Computed values

Mo(NtBu)2(NMe2)2 adsorbed on Mo(110), with half a layer of O in threefold hollows (2×1), adsorbed as the whole molecule, 0.55 per square nanometre
functional: rev-vdW-DF2
shortest interfacial Mo-O bond, adsorbate Mo to substrate O: 2.26 Å

MoCl5/α-quartz SiO2(0001), geminal silanol density 9.7 nm⁻², adsorbed as the whole molecule, 0.70 per square nanometre
functional: r²SCAN+rVV10
shortest interfacial Mo-O bond, adsorbate Mo to substrate O: 2.29 Å
shortest O-H···Cl hydrogen bond length, from surface H to acceptor Cl: 2.17 Å
largest Δd(Mo-Cl) on adsorption: 0.064 Å